DFT results

Crystal; Space group; Theory; Remark; Highest phonon wavenumber at q = 0 (without LO–TO splitting) [1/cm]
Fe5Al2; R-3m; EAM (force field); without LO-TO splitting; 353
YZn2SbO6; R3; GGA-PBEsol; without LO-TO splitting; 680
Hf2Al; P63/mmc; rev-vdW-DF2; without LO-TO splitting; 298
Ba3HfZrSnO9; P3m1; r²SCAN; without LO-TO splitting; 789